Simulation summary

[HSE] Cd6ZnSe7 (No. 160), lattice fixed to that of Cd6ZnS7: computed minimum direct energy gap = 1.822 eV